Calculated properties

Q: What does r²SCAN+rVV10 with HSE06 band edges give for the PbClF(001)/cubic GeTe(100) interface?
A: The valence band step from GeTe to PbClF is -3.53 eV and the conduction band step from GeTe to PbClF is 0.474 eV.

Q: What does r²SCAN+rVV10 with HSE06 band edges give for the La2O2S(01-11)/LaCuOSe(101) interface?
A: The valence band step from LaCuOSe to La2O2S is -1.41 eV and the conduction band step from LaCuOSe to La2O2S is 0.0483 eV.

Q: What does r²SCAN+rVV10 with HSE06 band edges give for P63/mmc MoS2(0001) on P21/c La2Si2O7(011)?
A: The valence band step from La2Si2O7 to MoS2 is 0.216 eV and the conduction band step from La2Si2O7 to MoS2 is -5.29 eV.

Q: What does r²SCAN+rVV10 with HSE06 band edges give for I-42d SiO2(110) on P41212 TeO2(110), fit 3?
A: The valence band step from TeO2 to SiO2 is -2.57 eV and the conduction band step from TeO2 to SiO2 is 1.13 eV.

Task: estimate the r²SCAN+rVV10 with HSE06 band edges result for the YF3(101)/YSF(0001) interface.
Answer: valence band step from YSF to YF3 -3.80 eV and conduction band step from YSF to YF3 2.98 eV

Q: What does r²SCAN+rVV10 with HSE06 band edges give for the BeO(10-10)/MgH2(110) interface, lattice match 3?
A: The valence band step from MgH2 to BeO is -1.95 eV and the conduction band step from MgH2 to BeO is 2.77 eV.

Q: What does r²SCAN+rVV10 with HSE06 band edges give for P3221 SiO2(01-11) on P42/mnm TiO2(100)?
A: The valence band step from TiO2 to SiO2 is -1.15 eV and the conduction band step from TiO2 to SiO2 is 3.34 eV.

Q: What does r²SCAN+rVV10 with HSE06 band edges give for the CaF2(110)/KF(100) interface, lattice match 2?
A: The valence band step from KF to CaF2 is -0.487 eV and the conduction band step from KF to CaF2 is 0.606 eV.

Q: What does r²SCAN+rVV10 with HSE06 band edges give for the SnO2(100)/Pb2O3(100) interface?
A: The valence band step from Pb2O3 to SnO2 is -1.24 eV and the conduction band step from Pb2O3 to SnO2 is -0.371 eV.

Q: What does r²SCAN+rVV10 with HSE06 band edges give for the CuGaS2(110)/Cu2GeS3(010) interface?
A: The valence band step from Cu2GeS3 to CuGaS2 is -0.603 eV and the conduction band step from Cu2GeS3 to CuGaS2 is 0.350 eV.

Task: estimate the r²SCAN+rVV10 with HSE06 band edges result for the NaLuS2(0001)/RbDyO2(10-14) interface (remark: 4f levels left out).
Answer: valence band step from RbDyO2 to NaLuS2 0.508 eV and conduction band step from RbDyO2 to NaLuS2 -1.28 eV

Task: estimate the r²SCAN+rVV10 with HSE06 band edges result for the rhombohedral Al2O3(0001)/InAs(111)A interface.
Answer: valence band step from InAs to Al2O3 -4.36 eV and conduction band step from InAs to Al2O3 3.54 eV

Q: What does r²SCAN+rVV10 with HSE06 band edges give for Fm-3m BaF2(110) on I-42d CuAlS2(110)?
A: The valence band step from CuAlS2 to BaF2 is -3.54 eV and the conduction band step from CuAlS2 to BaF2 is 2.16 eV.

Task: estimate the r²SCAN+rVV10 with HSE06 band edges result for the SrTiO3(100)/NdSF(001) interface (remark: 4f levels left out).
Answer: valence band step from NdSF to SrTiO3 0.231 eV and conduction band step from NdSF to SrTiO3 1.51 eV

Q: What does r²SCAN+rVV10 with HSE06 band edges give for the Ge(110)/cubic SrZrO3(100) interface, lattice match 4?
A: The valence band step from SrZrO3 to Ge is 3.06 eV and the conduction band step from SrZrO3 to Ge is -1.12 eV.

Task: estimate the r²SCAN+rVV10 with HSE06 band edges result for the InAs(110)/SrBiO3(10-1) interface.
Answer: valence band step from SrBiO3 to InAs 0.525 eV and conduction band step from SrBiO3 to InAs -0.274 eV

Q: What does r²SCAN+rVV10 with HSE06 band edges give for P4mm BaTiO3(100) on P4/nmm LaSF(001)?
A: The valence band step from LaSF to BaTiO3 is -0.372 eV and the conduction band step from LaSF to BaTiO3 is 0.559 eV.

Q: What does r²SCAN+rVV10 with HSE06 band edges give for the AlAs(110)/ZnAl2O4(110) interface?
A: The valence band step from ZnAl2O4 to AlAs is 3.19 eV and the conduction band step from ZnAl2O4 to AlAs is -0.871 eV.

Q: What does r²SCAN+rVV10 with HSE06 band edges give for the CdCl2(0001)/TiS3(001) interface, lattice match 2?
A: The valence band step from TiS3 to CdCl2 is -2.90 eV and the conduction band step from TiS3 to CdCl2 is 0.878 eV.

Task: estimate the r²SCAN+rVV10 with HSE06 band edges result for the MgAl2O4(111)/SrCu2O2(100) interface.
Answer: valence band step from SrCu2O2 to MgAl2O4 -1.55 eV and conduction band step from SrCu2O2 to MgAl2O4 2.63 eV

Task: estimate the r²SCAN+rVV10 with HSE06 band edges result for the RbBr(110)/Ca2V2O7(101) interface, lattice match 2.
Answer: valence band step from Ca2V2O7 to RbBr 1.12 eV and conduction band step from Ca2V2O7 to RbBr 1.97 eV

Task: estimate the r²SCAN+rVV10 with HSE06 band edges result for the NaBr(100)/PbS(100) interface.
Answer: valence band step from PbS to NaBr -2.67 eV and conduction band step from PbS to NaBr 2.23 eV

Task: estimate the r²SCAN+rVV10 with HSE06 band edges result for R-3m SrCN2(01-12) on F-43m GaP(110).
Answer: valence band step from GaP to SrCN2 -2.32 eV and conduction band step from GaP to SrCN2 -0.120 eV

Q: What does r²SCAN+rVV10 with HSE06 band edges give for the SrCl2(111)/HfS2(0001) interface?
A: The valence band step from HfS2 to SrCl2 is -1.45 eV and the conduction band step from HfS2 to SrCl2 is 3.35 eV.